Within PBE0@PBE, sodium lutetium sulfide in R-3m is found to have a theoretical largest eigenvalue gap in the neighborhood of the Fermi level of 4.210 eV and a theoretical occupied-unoccupied gap of 4.210 eV.
Substitutional Cd on the In site (site 2 of 2) in In3AlSb3As in Pmmm (5.56% Cd doping) was studied in GGA-PBE, where its density of states within about 0.4 eV of the Fermi energy equals 0.498 states/eV per atom.
Within PBE+D3(BJ), Pt2SSe3 in P-3m1 is found to have a lattice parameter a of 3.724 Å and a c-axis lattice parameter of 19.11 Å.
zinc blende SiGe(110) surface (9.9 Å layer with hydrogen surface passivation) was studied in GGA-PBE, where its E_vac − E_CBM equals 3.42 eV.
Within GGA-PBEsol, bismuth oxyselenide(101) surface in I4/mmm (thickness t = 3.7 Å) is found to have an ionization potential of 5.14 eV. Experimentally, Bi2O2Se (I4/mmm) has an ionisation energy of 5.1 eV (n-type, valence band level).
SnSi2 in Imm2 was studied in GGA-PBE, where its cell volume per atom equals 25.1 Å³ per atom.
Within GLLB-SC, Li6TeO6 in R-3 is found to have a theoretical E_g of 5.13 eV.
Within GGA-PBEsol, NiPt(100) surface in C2/m (thickness t = 8.7 Å) (remark: doubtful: it includes the strain energy of another functional's geometry) is found to have an E_surf of 2.34 J m⁻².